DFT results

r²SCAN + Landauer transport gives O at the Σ9 (221)[1-10] symmetric tilt grain boundary in fcc Ir (substituting for Ir, 4.51 solute atoms per nm²) (remark: this method missed its lab check on pure metals' clean boundaries; may not be converged) a ΔRA relative to the clean boundary of 0.328 fΩ m², a resistance-area product of 0.963 fΩ m², a mean electron reflection probability of 65.3 % and a ballistic Landauer conductance per unit area of 0.6785 ×10¹⁵ S/m².
r²SCAN + Landauer transport predicts that the bcc-Mo Σ17(530)[001] STGB (solute: F) (interstitial solute, areal density 1.15 nm⁻²) (remark: this method missed its lab check on pure metals' clean boundaries; may not be converged) has a ΔRA relative to the clean boundary of 0.080 fΩ m², a resistance-area product of 0.940 fΩ m², a mean electron reflection probability of 52.9 % and a ballistic Landauer conductance per unit area of 0.5632 ×10¹⁵ S/m².
PBEsol + Landauer transport predicts that Ni at the Σ5 (210)[001] symmetric tilt grain boundary in fcc Al (interstitial, 1.12 solute atoms per nm²) (remark: the same calculation in r2SCAN missed its lab check on pure metals' clean boundaries; may not be converged) has a ΔRA relative to the clean boundary of 0.027 fΩ m², a resistance-area product of 0.413 fΩ m², a mean electron reflection probability of 38.1 % and a ballistic Landauer conductance per unit area of 0.9237 ×10¹⁵ S/m².
LAK + Landauer transport gives Mo occupying Al sites at a symmetric tilt boundary in CsCl-type RuAl (Σ = 5, boundary plane (210), tilt axis [001]) (areal solute density 2.51 atoms/nm²) (remark: the same calculation in r2SCAN missed its lab check on pure metals' clean boundaries; the solute hardly binds there; the solute's site lies off the boundary plane; may not be converged) a ΔRA relative to the clean boundary of 0.53 fΩ m², a resistance-area product of 2.48 fΩ m², a mean electron reflection probability of 76.8 % and a ballistic Landauer conductance per unit area of 0.3093 ×10¹⁵ S/m².
LAK + Landauer transport gives S at the Σ3 (111)[1-10] symmetric tilt grain boundary in bcc W (interstitial solute, areal density 2.87 nm⁻²) (remark: the same calculation in r2SCAN missed its lab check on pure metals' clean boundaries; the functionals differ widely on the added resistance; may not be converged) a ΔRA relative to the clean boundary of -0.2 fΩ m², a resistance-area product of 1.47 fΩ m², a mean electron reflection probability of 52.0 % and a ballistic Landauer conductance per unit area of 0.3534 ×10¹⁵ S/m².
r²SCAN + Landauer transport predicts that titanium at the symmetric [-111] tilt boundary Σ7 (321) of fcc rhodium (Rh-site substitution, solute areal density 1.23 nm⁻²) (remark: this method missed its lab check on pure metals' clean boundaries; the solute hardly binds there; the solute's site lies off the boundary plane; may not be converged) has a ΔRA relative to the clean boundary of 0.031 fΩ m², a resistance-area product of 0.535 fΩ m², a mean electron reflection probability of 55.3 % and a ballistic Landauer conductance per unit area of 1.033 ×10¹⁵ S/m².